Q: What does r2SCAN+U give for Pb5Ti5O14 (P1)?
A: The formation energy is -2.4 eV/atom.